Computed values

r²SCAN predicts that hexagonal Ni-Fe compound NiFe [No. 187] has an electronic density of states near the Fermi level (within about 0.2 eV) of 0.690 states/eV per atom, an average Fermi velocity of 3.899 10⁵ m/s, a spin polarization near the Fermi level of -62.26 % and a max. atomic spin moment ms of 2.719 μB. As measured, Fe0.5Ni0.5 (alloy, Fm-3m) has an ordered moment of 2.6 μB (for Fe, neutron diffraction and magnetometry).
revPBE gives orthorhombic Mn-Co-Pt-Pd compound MnCoPtPd [No. 47] an electronic density of states near the Fermi level (within about 0.2 eV) of 1.092 states/eV per atom, an average Fermi velocity of 2.808 10⁵ m/s, a spin polarization near the Fermi level of -23.02 % and a max. atomic spin moment ms of 3.403 μB.
rev-vdW-DF2 gives rhombohedral Sc₂SeTe₂ [No. 166] (remark: doubtful) an electronic density of states near the Fermi level (within about 0.2 eV) of 0.077 states/eV per atom.
r²SCAN predicts that Ta2C [R-3m] has an electronic density of states near the Fermi level (within about 0.2 eV) of 0.578 states/eV per atom and an average Fermi velocity of 3.834 10⁵ m/s.
LDA predicts that Ni3Cu3Sn2 [Pmm2] (+2.4% biaxial strain in the (001) plane) has an electronic density of states near the Fermi level (within about 0.2 eV) of 0.483 states/eV per atom, a strain energy Es of 9.118 meV per atom and an average in-plane stress (tensile positive) of 4.768 GPa.
GGA-PBEsol gives monoclinic Rh-Co compound RhCo₂ [No. 12] (-3% uniaxial strain along [010]) an electronic density of states near the Fermi level (within about 0.2 eV) of 1.457 states/eV per atom, a spin polarization near the Fermi level of -19.46 %, a max. atomic spin moment ms of 1.700 μB and a longitudinal stress in uniaxial tension (+) or compression (−) of -11.10 GPa.
GGA-PBE predicts that TiAlAs [Fdd2] (+2.4% biaxial strain in the (001) plane) has an electronic density of states near the Fermi level (within about 0.2 eV) of 0.378 states/eV per atom, a strain energy Es of 15.76 meV per atom and an average in-plane stress (tensile positive) of 6.649 GPa.
RPBE predicts that cubic W-Pt-Al compound W₆PtAl [No. 200] has an electronic density of states near the Fermi level (within about 0.2 eV) of 0.432 states/eV per atom.
LDA predicts that orthorhombic W-Mo-Al compound WMo₂Al [No. 40] (+1.2% uniaxial strain along [001]) has an electronic density of states near the Fermi level (within about 0.2 eV) of 0.445 states/eV per atom.
r2SCAN+rVV10 gives cubic NbN an electronic density of states near the Fermi level (within about 0.2 eV) of 0.435 states/eV per atom and an average Fermi velocity of 8.831 10⁵ m/s.
optB88-vdW predicts that monoclinic TaWS₂Te₂ [No. 8] (+3% uniaxial strain along [010]) has an electronic density of states near the Fermi level (within about 0.2 eV) of 0.604 states/eV per atom.
GGA-PBE gives monoclinic tantalum vanadium sulfide (TaVS₅) [No. 6] (at 9 GPa) an electronic density of states near the Fermi level (within about 0.2 eV) of 0.462 states/eV per atom.
r²SCAN gives monoclinic Ti₂WSi₂Ge₄ [No. 5] an electronic density of states near the Fermi level (within about 0.2 eV) of 0.281 states/eV per atom.
GGA-PBEsol predicts that monoclinic tungsten molybdenum silicide (W₂MoSi₆) [No. 12] (-1% biaxial strain in the (010) plane) has an electronic density of states near the Fermi level (within about 0.2 eV) of 0.083 states/eV per atom, a strain energy Es of 4.610 meV per atom and an average in-plane stress (tensile positive) of -5.508 GPa.
rev-vdW-DF2 gives AuIn2Sn2Sb [R3m] an electronic density of states near the Fermi level (within about 0.2 eV) of 0.455 states/eV per atom.
LDA gives Si4GeCSn2 [Cm] (-0.75% biaxial strain in the (001) plane) an electronic density of states near the Fermi level (within about 0.2 eV) of 0.097 states/eV per atom, a strain energy Es of 1.234 meV per atom and an average in-plane stress (tensile positive) of -1.253 GPa.
PW91 predicts that a sheet of rhenium molybdenum sulfide (ReMoS₄) has an electronic density of states near the Fermi level (within about 0.2 eV) of 0.498 states/eV per atom.
revPBE gives trigonal ordered W₀.₅Mo₀.₅N [No. 164] an electronic density of states near the Fermi level (within about 0.2 eV) of 0.432 states/eV per atom and an average Fermi velocity of 7.422 10⁵ m/s.
GGA-PBEsol predicts that rhombohedral AuBiAsCl [No. 160] has an electronic density of states near the Fermi level (within about 0.2 eV) of 0.640 states/eV per atom and an average Fermi velocity of 4.497 10⁵ m/s.
r²SCAN predicts that hexagonal titanium molybdenum nitride (TiMoN₂) [No. 187] (at 6 GPa) has an electronic density of states near the Fermi level (within about 0.2 eV) of 0.278 states/eV per atom and an average Fermi velocity of 2.222 10⁵ m/s.
GGA-PBE gives Pt3Co2Al5 [C2/m] an electronic density of states near the Fermi level (within about 0.2 eV) of 0.429 states/eV per atom.
r²SCAN gives NiAs-type MoN an electronic density of states near the Fermi level (within about 0.2 eV) of 0.447 states/eV per atom and an average Fermi velocity of 7.370 10⁵ m/s.
PW91 gives rhombohedral AuMnC₂O₆ [No. 148] (at 5 GPa) an electronic density of states near the Fermi level (within about 0.2 eV) of 0.345 states/eV per atom, a spin polarization near the Fermi level of 99.91 % and a max. atomic spin moment ms of 3.953 μB.
LDA gives rhombohedral Na₂Sb₂O₃S₃ [No. 146] an electronic density of states near the Fermi level (within about 0.2 eV) of 0.158 states/eV per atom.
WC gives trigonal In₂GaAs₂Sb [No. 156] an electronic density of states near the Fermi level (within about 0.2 eV) of 0.077 states/eV per atom.
rev-vdW-DF2 predicts that Y2AuAlTe5 [P3m1] (+2.4% biaxial strain in the (10-10) plane, other dimensions held) has an electronic density of states near the Fermi level (within about 0.2 eV) of 0.241 states/eV per atom, a strain energy Es of 6.029 meV per atom and an average in-plane stress (tensile positive) of 1.161 GPa.
GGA-PBE predicts that PdCo5 [P-6m2] (+1.2% biaxial strain in the (11-20) plane) has an electronic density of states near the Fermi level (within about 0.2 eV) of 0.969 states/eV per atom, a spin polarization near the Fermi level of -66.26 %, a max. atomic spin moment ms of 1.783 μB, a strain energy Es of 3.333 meV per atom and an average in-plane stress (tensile positive) of 3.976 GPa.
GGA-PBE predicts that cubic Li-Mg-Pt compound LiMg₂Pt [No. 225] (-1% biaxial strain in the (001) plane) has an electronic density of states near the Fermi level (within about 0.2 eV) of 0.370 states/eV per atom, an average Fermi velocity of 8.136 10⁵ m/s, a strain energy Es of 0.689 meV per atom and an average in-plane stress (tensile positive) of -0.745 GPa.
LDA gives monoclinic Hf-Zr-Au-Cu compound Hf₂Zr₂AuCu [No. 12] (-3% biaxial strain in the (010) plane) an electronic density of states near the Fermi level (within about 0.2 eV) of 0.573 states/eV per atom.
r²SCAN predicts that Pd6Ge2Si [P-6] (+0.5% biaxial strain in the (0001) plane) has an electronic density of states near the Fermi level (within about 0.2 eV) of 0.208 states/eV per atom.
GGA-PBEsol predicts that Ti2CN [Pmmn] (-0.8% uniaxial strain along [100]) has an electronic density of states near the Fermi level (within about 0.2 eV) of 0.283 states/eV per atom, a strain energy Es of 0.982 meV per atom and a longitudinal stress in uniaxial tension (+) or compression (−) of -3.992 GPa.
r²SCAN predicts that cubic Ru-W compound RuW₇ [No. 229] (+1.6% uniaxial strain along [111]) has an electronic density of states near the Fermi level (within about 0.2 eV) of 0.655 states/eV per atom, a strain energy Es of 4.355 meV per atom and a longitudinal stress in uniaxial tension (+) or compression (−) of 5.702 GPa.